Simulation summary

With r2SCAN+rVV10, we obtain for a surface Si atom (bonded to 3 Si, and to Se of the adsorbate; 0.3 Å below the adsorbate-free surface's top heavy atom) beside reacted H2Se (split into HSe (on Si) and H (on Si)) on clean Si(100)-p(2×2) with buckled dimers (coverage 0.85 per nm²) (remark: other products may be lower) a shortest Si–Si bond length of 2.36 Å, a longest Si-Si bond distance of 2.44 Å and a distance from surface Si to the bonded Se atom of the adsorbate of 2.30 Å.